[ωB97M-V//ωB97X-D3(BJ)] gas-phase dissociative ionization e⁻ + AlCl2(NEtMe) → AlCl2 + NEtMe⁺ (rearranged) + 2 e⁻ (remark: not checked against measurements): thermochemical onset at 0 K = 9.21 eV
[r2SCAN-D4//ωB97X-D3(BJ)] ion-pair dissociation of gaseous Ir(SiH3) into Ir⁻ and SiH3⁺ by electron impact (remark: not checked against measurements): thermochemical onset at 0 K = 9.89 eV
[B2GP-PLYP-D3(BJ)//ωB97X-D3(BJ)] loss of H⁻ from ZrHCl3 on gas-phase electron attachment to leave neutral ZrCl3 (remark: not checked against measurements): thermochemical onset at 0 K = 2.35 eV
[r2SCAN-D4//ωB97X-D3(BJ)] gas-phase dissociative electron attachment e⁻ + Fe(chd)(CO)2 → Fe(chd)(CO)⁻ + CO, chd: 1,3-cyclohexadiene (remark: not checked against measurements; the double hybrid and the other functionals disagree; a ground state's spin is unsure): thermochemical onset at 0 K = 0.83 eV
[PBE0-D3(BJ)//ωB97X-D3(BJ)] FeCl(CO)⁻ formation by electron attachment to gas-phase FeCl2(CO) with loss of a neutral chlorine atom (remark: not checked against measurements): thermochemical onset at 0 K = 2.16 eV
[ωB97M-V//ωB97X-D3(BJ)] gas-phase dissociative electron attachment e⁻ + Si(OH)(OtBu) → Si(OH)⁻ + OtBu (remark: not checked against measurements): thermochemical onset at 0 K = 4.58 eV
[B2GP-PLYP-D3(BJ)//ωB97X-D3(BJ)] gas-phase dissociative electron attachment e⁻ + SiMe2(NHMe) → SiMe(NHMe) + CH3⁻ (remark: not checked against measurements): thermochemical onset at 0 K = 2.03 eV
[B2GP-PLYP-D3(BJ)//ωB97X-D3(BJ)] gas-phase dissociative electron attachment e⁻ + Hf(NMe2)2(OMe) → Hf(NMe2)2⁻ + OCH3 (remark: not checked against measurements): thermochemical onset at 0 K = 5.06 eV
[PBE0-D3(BJ)//ωB97X-D3(BJ)] gas-phase dipolar dissociation e⁻ + Ru(CO)4(N2) → Ru(CO)4⁻ + N2⁺ + e⁻ (remark: not checked against measurements): thermochemical onset at 0 K = 14.17 eV
[ωB97M-V//ωB97X-D3(BJ)] gas-phase ion-pair formation e⁻ + MoO2(acac) → MoO2⁺ + acac⁻ + e⁻, acac: acetylacetonato (remark: not checked against measurements): thermochemical onset at 0 K = 11.14 eV
[B2GP-PLYP-D3(BJ)//ωB97X-D3(BJ)] the gas-phase dissociative ionization e⁻ + ZrF(OH)2 → Zr(OH)2 + F⁺ + 2 e⁻ (remark: not checked against measurements; a ground state's spin is unsure): thermochemical onset at 0 K = 24.34 eV
[ωB97M-V//ωB97X-D3(BJ)] dissociative ionization of gaseous WH3 by electron impact to give rearranged WH2⁺, neutral H and 2 outgoing electrons (remark: not checked against measurements): thermochemical onset at 0 K = 11.24 eV
[CCSD(T)//ωB97X-D3(BJ)] loss of O⁻ from SOF2 on gas-phase electron attachment to leave neutral SF2 (remark: not checked against measurements): thermochemical onset at 0 K = 4.10 eV
[PBE0-D3(BJ)//ωB97X-D3(BJ)] gas-phase dissociative electron attachment e⁻ + Ru(acac)2 → Ru(acac)⁻ + acac, acac: acetylacetonato (remark: not checked against measurements): thermochemical onset at 0 K = 3.84 eV
[ωB97M-V//ωB97X-D3(BJ)] gas-phase ion-pair formation e⁻ + Si(OH)3(OMe) → Si(OH)3⁺ + OCH3⁻ + e⁻ (remark: not checked against measurements): thermochemical onset at 0 K = 10.46 eV
[r2SCAN-D4//ωB97X-D3(BJ)] gas-phase ion-pair formation e⁻ + AlMe3(OMe2) → AlMe2(OMe2)⁺ + CH3⁻ + e⁻ (remark: not checked against measurements): thermochemical onset at 0 K = 8.31 eV
[r2SCAN-D4//ωB97X-D3(BJ)] gas-phase dissociative ionization e⁻ + Ni(CNMe) → Ni + CNMe⁺ + 2 e⁻, CNMe: methyl isocyanide (remark: not checked against measurements; the double hybrid and the other functionals disagree; an electronic state is unsure): thermochemical onset at 0 K = 12.99 eV
[ωB97M-V//ωB97X-D3(BJ)] the gas-phase dissociative electron attachment e⁻ + ZnEt(NEt2) → Zn(NEt2)⁻ + C2H5 (remark: not checked against measurements): thermochemical onset at 0 K = 1.69 eV
[CCSD(T)//ωB97X-D3(BJ)] process RhF4(g) + e⁻ → RhF3(g) + F⁺(g) + 2e⁻ (remark: not checked against measurements): thermochemical onset at 0 K = 20.01 eV
[r2SCAN-D4//ωB97X-D3(BJ)] the gas-phase ion-pair formation e⁻ + InMe2(dmp) → InMe2⁻ + dmp⁺ (rearranged) + e⁻, dmp: 3-dimethylaminopropyl (remark: not checked against measurements): thermochemical onset at 0 K = 6.90 eV
[PBE0-D3(BJ)//ωB97X-D3(BJ)] PCl3⁻ formation by electron attachment to gas-phase POCl3 with loss of a neutral oxygen atom (remark: not checked against measurements): thermochemical onset at 0 K = 3.77 eV
[ωB97M-V//ωB97X-D3(BJ)] the gas-phase dissociative ionization e⁻ + GeH2(OH) → GeH2⁺ (as loosely held pieces) + OH + 2 e⁻ (remark: not checked against measurements): thermochemical onset at 0 K = 11.81 eV
[r2SCAN-D4//ωB97X-D3(BJ)] the gas-phase dissociative electron attachment e⁻ + ZnCl(OtBu) → ZnCl⁻ + OtBu (remark: not checked against measurements): thermochemical onset at 0 K = 1.43 eV
[B2GP-PLYP-D3(BJ)//ωB97X-D3(BJ)] reaction GaH2(OH)(g) + e⁻ → GaH2⁺(g) + OH⁻(g) + e⁻ (remark: not checked against measurements): thermochemical onset at 0 K = 9.84 eV